Task: estimate the PBEsol on r2SCAN+rVV10 geometries result for an isolated slab with 6 metal-atom layers built from bulk non-polar Pbcn Hf0.5Zr0.5O2 in the (010) orientation (indexed on a 4.9 × 5.7 × 5.2 Å cell, Hf and Zr in alternate planes, bare) (remark: not checked against measurements; it may have no barrier to the lower form; only metastable).
Answer: γ_surf (mean of both faces) 1.32 J/m2, E_rel (reference: bulk monoclinic P21/c) 501.1 meV per cation and size of the vacuum-level shift from one face to the other 0.30 eV